Simulation summary

compound; symmetry; functional; net magnetization [μ_B/atom]
Co3CrSe4; P-43m; r2SCAN; 0.00